Calculated properties

rev-vdW-DF2 gives Y3C (#71) a volume of 25.0 Å³/atom. HSE gives Zr3Ba4O10 (#139) a volume of 15.6 Å³/atom.